Computed values

Calculations on A15 IrV₃ with rMS-RPBEl yield a D(E) averaged from about 0.4 eV below to about 0.4 eV above EF of 0.749 states/eV per atom. With r2SCAN, we obtain for a neutral vacancy on the Pb sublattice in PdPbO₂ (space group Imma, orthorhombic) (32-atom supercell) a D(E) averaged from about 0.4 eV below to about 0.4 eV above EF of 0.339 states/eV per atom. With PBEsol, we obtain for Mg₅Sr (space group P4/mmm, tetragonal) a D(E) averaged from about 0.4 eV below to about 0.4 eV above EF of 0.505 states/eV per atom. Calculations on Al replacing Mg in Ni₂LaMgP₂ (space group P3̄m1, trigonal) (1 of 4 replaced) with HSE06 yield a D(E) averaged from about 0.4 eV below to about 0.4 eV above EF of 0.302 states/eV per atom.